Calculated properties

PtAg3 (space group Pm-3m), +2% biaxial strain in the (111) plane by PET-OMAD-S (machine-learned potential) (remark: without LO-TO splitting) -> highest zone-center phonon 181 cm-1
Cl6Cs2NaRh (space group Fm-3m) by PET-OMat-S (machine-learned potential) -> shear modulus (Hill average) 10.19 GPa, Young's modulus (Hill average) 26.30 GPa, elastic constant C11 34.27 GPa, elastic constant C12 14.32 GPa, elastic constant C44 10.33 GPa, Poisson's ratio (Hill average) 0.291